Calculated properties

aqueous Si(OH)3-OSi(OH)3 + H3PO4 reaction (Si–O cleavage, SiO2 cluster model), 1 further explicit water, etchant at 1 mol/L, associative path by PBE0-D3(BJ)/SMD//B3LYP-D4 (remark: this method missed its lab check) => G(reactant complex) − G(separated reactants) at 25 °C -12.0 kJ mol⁻¹, Gibbs energy of activation for TS1 measured from the separated reactants (Si-O formation and H transfer, 25 °C) 58.3 kJ mol⁻¹, Gibbs free energy at 25 °C of adduct intermediate Int1 referenced to the infinitely separated reactants 29.0 kJ mol⁻¹, Gibbs energy ΔG at 25 °C of transition state 2 (2 hydrogen transfers) referenced to infinitely separated reactants 68.3 kJ mol⁻¹, G_rel of intermediate 2 (adduct, 25 °C, reference: reactants at infinite separation) 55.7 kJ mol⁻¹, ΔG(separated reactants → Si-O cleavage TS3) at 25 °C 63.6 kJ mol⁻¹
the aqueous cleavage of the Ti-N bond of TiF3-NH2 (a cluster model of the oxidised surface of a nitride of Ti) by H3PO4, 3 further explicit waters, etchant at 1 mol/L, a path on which the metal first binds the new group by PBE0-D3(BJ)/SMD//B3LYP-D4 (remark: this method missed its lab check; includes the metal's uptake of water; the metal may hold too few waters) => G(reactant complex) − G(separated reactants) at 25 °C -89.7 kJ mol⁻¹, ΔG_TS1 relative to the sum of the isolated reactants (Ti–O bond making, T = 25 °C) -66.2 kJ mol⁻¹, Gibbs free energy at 25 °C of intermediate Int1 (after the metal binds a new ligand other than water, before bond cleavage) referenced to the infinitely separated reactants -76.2 kJ mol⁻¹, Gibbs energy ΔG of transition state 2 (transfer of hydrogen) relative to the infinitely separated reactants at 25 °C -66.2 kJ mol⁻¹, relative free energy of the bond-intact second intermediate bearing a new non-aqua ligand on the metal (25 °C, sum of isolated reactants set to zero) -110.7 kJ mol⁻¹, free energy of the third transition state (Ti-N bond breaking with hydrogen transfer) with respect to the isolated reactants at 25 °C -64.7 kJ mol⁻¹
aqueous-phase hydrolysis of the Sn-O linkage by water in the Sn(OH)-OSnOH cluster representing SnO, 3 further explicit waters, in pure water, hydrolysis by r2SCAN-D4/SMD//B3LYP-D4 (remark: this method missed its lab check; includes the metal's uptake of water; the metal may hold too few waters; forms with a further bridge, which can be much lower, were left out) => G(reactant complex) − G(separated reactants) at 25 °C -88.1 kJ mol⁻¹, product-complex free energy at 25 °C, referenced to the free reactants -74.8 kJ mol⁻¹
aqueous cleavage of the Si-Si bond of SiHF-Si on an edge of a ten-atom cage cut from silicon and capped with H, as on a (100) face (a cluster model of silicon) by acid hydrolysis with H3O⁺, 3 further explicit waters, etchant at 1 mol/L, associative path by LC-ωPBE-D3(BJ)/SMD//B3LYP-D4 (remark: this method missed its lab check; probably too high, as the hydronium must stay beside the bond) => G(reactant complex) − G(separated reactants) at 25 °C 36.1 kJ mol⁻¹, G(TS1) − ΣG(isolated reactants) at 25 °C (Si–O bond formation and 2 H transfers) 134.3 kJ mol⁻¹, free energy of the adduct intermediate relative to the isolated reactants at 25 °C 125.8 kJ mol⁻¹, G_rel of TS2 (Si–Si scission + 2 H transfers, 25 °C, zero at isolated reactants) 168.7 kJ mol⁻¹, product-complex free energy at 25 °C, referenced to the free reactants -20.8 kJ mol⁻¹